Simulation summary

formula, symmetry, theory, result
Zn₂PdRhMg₂Li₂, P4̄m2, DFT (r2SCAN), plasma frequency 6.51 eV; rms Fermi velocity 8.62 ×10⁵ m/s; resistivity times mean free path 10.4 ×10⁻¹⁶ Ω m²; lowest plasma frequency 6.26 eV; highest plasma frequency 6.63 eV; resistivity times mean free path along best axis 10.0 ×10⁻¹⁶ Ω m²
In₇Au₄La₃, C2/m, DFT (r2SCAN), plasma frequency 3.28 eV; rms Fermi velocity 5.29 ×10⁵ m/s; resistivity times mean free path 25.6 ×10⁻¹⁶ Ω m²; lowest plasma frequency 2.49 eV; highest plasma frequency 3.97 eV; resistivity times mean free path along best axis 17.0 ×10⁻¹⁶ Ω m²
SrCu2In3, Cmcm, DFT (r2SCAN), plasma frequency 2.80 eV; rms Fermi velocity 5.62 ×10⁵ m/s; resistivity times mean free path 38.8 ×10⁻¹⁶ Ω m²; lowest plasma frequency 1.88 eV; highest plasma frequency 3.38 eV; resistivity times mean free path along best axis 29.2 ×10⁻¹⁶ Ω m²
Sc₄TeSe₂, Cmcm, DFT (r2SCAN), plasma frequency 2.19 eV; rms Fermi velocity 2.78 ×10⁵ m/s; resistivity times mean free path 30.6 ×10⁻¹⁶ Ω m²; lowest plasma frequency 2.00 eV; highest plasma frequency 2.33 eV; resistivity times mean free path along best axis 27.7 ×10⁻¹⁶ Ω m²
In₂NiLa₆, P6̄2m, DFT (r2SCAN), plasma frequency 1.97 eV; rms Fermi velocity 2.50 ×10⁵ m/s; resistivity times mean free path 34.7 ×10⁻¹⁶ Ω m²; lowest plasma frequency 1.25 eV; highest plasma frequency 2.92 eV; resistivity times mean free path along best axis 17.5 ×10⁻¹⁶ Ω m²
Hf₄C₃N, R3̄m, DFT (r2SCAN), plasma frequency 4.72 eV; rms Fermi velocity 8.55 ×10⁵ m/s; resistivity times mean free path 19.9 ×10⁻¹⁶ Ω m²; lowest plasma frequency 3.59 eV; highest plasma frequency 5.19 eV; resistivity times mean free path along best axis 16.8 ×10⁻¹⁶ Ω m²
NiFeScGe₂, I4̄m2, DFT (r2SCAN), plasma frequency 1.89 eV; rms Fermi velocity 2.08 ×10⁵ m/s; resistivity times mean free path 30.4 ×10⁻¹⁶ Ω m²; lowest plasma frequency 1.83 eV; highest plasma frequency 1.92 eV; resistivity times mean free path along best axis 29.2 ×10⁻¹⁶ Ω m²
La₆P₂N, P2₁/c, r2SCAN+rVV10, plasma frequency 1.50 eV; rms Fermi velocity 1.82 ×10⁵ m/s; resistivity times mean free path 42.9 ×10⁻¹⁶ Ω m²; lowest plasma frequency 1.35 eV; highest plasma frequency 1.62 eV; resistivity times mean free path along best axis 38.7 ×10⁻¹⁶ Ω m²
Sr₄Ba, C2/m, DFT (r2SCAN), plasma frequency 1.86 eV; rms Fermi velocity 3.68 ×10⁵ m/s; resistivity times mean free path 56.6 ×10⁻¹⁶ Ω m²; lowest plasma frequency 1.58 eV; highest plasma frequency 2.17 eV; resistivity times mean free path along best axis 40.9 ×10⁻¹⁶ Ω m²
Ga₂PdRhSc₄, R3̄m, DFT (r2SCAN), plasma frequency 4.78 eV; rms Fermi velocity 5.42 ×10⁵ m/s; resistivity times mean free path 12.0 ×10⁻¹⁶ Ω m²; lowest plasma frequency 4.64 eV; highest plasma frequency 4.85 eV; resistivity times mean free path along best axis 11.7 ×10⁻¹⁶ Ω m²
InAgZrSc, F4̄3m, DFT (r2SCAN), plasma frequency 2.57 eV; rms Fermi velocity 3.37 ×10⁵ m/s; resistivity times mean free path 29.2 ×10⁻¹⁶ Ω m²; spin polarisation of current -63 %
ZnPd₆Sr₂Si, C2/m, DFT (r2SCAN), plasma frequency 3.42 eV; rms Fermi velocity 5.25 ×10⁵ m/s; resistivity times mean free path 23.2 ×10⁻¹⁶ Ω m²; lowest plasma frequency 2.89 eV; highest plasma frequency 3.91 eV; resistivity times mean free path along best axis 18.2 ×10⁻¹⁶ Ω m²
InIr₂Mg₃, Cmmm, DFT (r2SCAN), plasma frequency 5.32 eV; rms Fermi velocity 7.95 ×10⁵ m/s; resistivity times mean free path 14.6 ×10⁻¹⁶ Ω m²; lowest plasma frequency 4.61 eV; highest plasma frequency 6.33 eV; resistivity times mean free path along best axis 10.1 ×10⁻¹⁶ Ω m²
Rh4Pt2In2B, I4/mmm, DFT (r2SCAN), plasma frequency 4.40 eV; rms Fermi velocity 3.67 ×10⁵ m/s; resistivity times mean free path 9.98 ×10⁻¹⁶ Ω m²; lowest plasma frequency 4.23 eV; highest plasma frequency 4.73 eV; resistivity times mean free path along best axis 9.06 ×10⁻¹⁶ Ω m²
AlMo₂C, R3m, DFT (r2SCAN), plasma frequency 5.11 eV; rms Fermi velocity 5.47 ×10⁵ m/s; resistivity times mean free path 10.8 ×10⁻¹⁶ Ω m²; lowest plasma frequency 3.34 eV; highest plasma frequency 5.80 eV; resistivity times mean free path along best axis 8.86 ×10⁻¹⁶ Ω m²
Ga₉NiSm₂Ge₂, P4/nmm, DFT (r2SCAN), plasma frequency 3.02 eV; rms Fermi velocity 5.18 ×10⁵ m/s; resistivity times mean free path 31.0 ×10⁻¹⁶ Ω m²; lowest plasma frequency 2.05 eV; highest plasma frequency 3.40 eV; resistivity times mean free path along best axis 24.7 ×10⁻¹⁶ Ω m²
Ir₃ZrB₄, P6₃/m, DFT (r2SCAN), plasma frequency 3.08 eV; rms Fermi velocity 3.46 ×10⁵ m/s; resistivity times mean free path 19.1 ×10⁻¹⁶ Ω m²; lowest plasma frequency 2.41 eV; highest plasma frequency 4.11 eV; resistivity times mean free path along best axis 11.5 ×10⁻¹⁶ Ω m²
SnAlSr₂Te₅, Cmc2₁, r2SCAN+rVV10, plasma frequency 1.76 eV; rms Fermi velocity 3.81 ×10⁵ m/s; resistivity times mean free path 65.0 ×10⁻¹⁶ Ω m²; lowest plasma frequency 0.70 eV; highest plasma frequency 2.20 eV; resistivity times mean free path along best axis 39.2 ×10⁻¹⁶ Ω m²
Ga₁₂Mg, Im3̄, DFT (r2SCAN), plasma frequency 8.90 eV; rms Fermi velocity 12.5 ×10⁵ m/s; resistivity times mean free path 8.06 ×10⁻¹⁶ Ω m²
Pd₅ZrCa₄, P4/mmm, DFT (r2SCAN), plasma frequency 3.81 eV; rms Fermi velocity 5.21 ×10⁵ m/s; resistivity times mean free path 19.2 ×10⁻¹⁶ Ω m²; lowest plasma frequency 2.37 eV; highest plasma frequency 4.35 eV; resistivity times mean free path along best axis 15.3 ×10⁻¹⁶ Ω m²
Ba3Au2Zn, P4/mmm, DFT (r2SCAN), plasma frequency 4.10 eV; rms Fermi velocity 4.87 ×10⁵ m/s; resistivity times mean free path 15.4 ×10⁻¹⁶ Ω m²; lowest plasma frequency 4.01 eV; highest plasma frequency 4.27 eV; resistivity times mean free path along best axis 14.8 ×10⁻¹⁶ Ω m²
Zn₆Au₂Mn, C2/m, DFT (r2SCAN), plasma frequency 5.52 eV; rms Fermi velocity 7.61 ×10⁵ m/s; resistivity times mean free path 13.3 ×10⁻¹⁶ Ω m²; lowest plasma frequency 4.30 eV; highest plasma frequency 6.44 eV; resistivity times mean free path along best axis 10.3 ×10⁻¹⁶ Ω m²
Sn₂RhBa, Cmcm, DFT (r2SCAN), plasma frequency 3.96 eV; rms Fermi velocity 6.14 ×10⁵ m/s; resistivity times mean free path 20.1 ×10⁻¹⁶ Ω m²; lowest plasma frequency 2.93 eV; highest plasma frequency 4.68 eV; resistivity times mean free path along best axis 14.7 ×10⁻¹⁶ Ω m²
RuLa₃Ge, Pm, DFT (r2SCAN), plasma frequency 1.43 eV; rms Fermi velocity 1.90 ×10⁵ m/s; resistivity times mean free path 50.1 ×10⁻¹⁶ Ω m²; lowest plasma frequency 1.39 eV; highest plasma frequency 1.48 eV; resistivity times mean free path along best axis 48.6 ×10⁻¹⁶ Ω m²
Sc₂Ba₂Sb₂P, I4/mmm, r2SCAN+rVV10, plasma frequency 2.03 eV; rms Fermi velocity 2.34 ×10⁵ m/s; resistivity times mean free path 32.9 ×10⁻¹⁶ Ω m²; lowest plasma frequency 1.26 eV; highest plasma frequency 2.33 eV; resistivity times mean free path along best axis 26.7 ×10⁻¹⁶ Ω m²
PrFe4P12, Im-3, DFT (r2SCAN), plasma frequency 1.58 eV; rms Fermi velocity 1.72 ×10⁵ m/s; resistivity times mean free path 39.0 ×10⁻¹⁶ Ω m²
Pd₂CoTe₆, C2/m, r2SCAN+rVV10, plasma frequency 3.84 eV; rms Fermi velocity 6.17 ×10⁵ m/s; resistivity times mean free path 23.5 ×10⁻¹⁶ Ω m²; lowest plasma frequency 3.13 eV; highest plasma frequency 4.20 eV; resistivity times mean free path along best axis 20.2 ×10⁻¹⁶ Ω m²
Ba4AgIn, C2/c, DFT (r2SCAN), plasma frequency 1.33 eV; rms Fermi velocity 1.92 ×10⁵ m/s; resistivity times mean free path 58.3 ×10⁻¹⁶ Ω m²; lowest plasma frequency 1.21 eV; highest plasma frequency 1.53 eV; resistivity times mean free path along best axis 47.4 ×10⁻¹⁶ Ω m²
Tb4RhCd, F-43m, DFT (r2SCAN), plasma frequency 1.73 eV; rms Fermi velocity 2.06 ×10⁵ m/s; resistivity times mean free path 36.9 ×10⁻¹⁶ Ω m²
AlGa₄In, C2/m, DFT (r2SCAN), plasma frequency 7.93 eV; rms Fermi velocity 11.6 ×10⁵ m/s; resistivity times mean free path 9.74 ×10⁻¹⁶ Ω m²; lowest plasma frequency 6.89 eV; highest plasma frequency 8.82 eV; resistivity times mean free path along best axis 8.34 ×10⁻¹⁶ Ω m²
InAuAg₁₄, Amm2, DFT (r2SCAN), plasma frequency 7.18 eV; rms Fermi velocity 11.6 ×10⁵ m/s; resistivity times mean free path 11.7 ×10⁻¹⁶ Ω m²; lowest plasma frequency 6.99 eV; highest plasma frequency 7.32 eV; resistivity times mean free path along best axis 11.3 ×10⁻¹⁶ Ω m²
Ni7GaBi2As2, I4/mmm, DFT (r2SCAN), plasma frequency 4.28 eV; rms Fermi velocity 5.42 ×10⁵ m/s; resistivity times mean free path 15.9 ×10⁻¹⁶ Ω m²; lowest plasma frequency 2.52 eV; highest plasma frequency 4.93 eV; resistivity times mean free path along best axis 12.2 ×10⁻¹⁶ Ω m²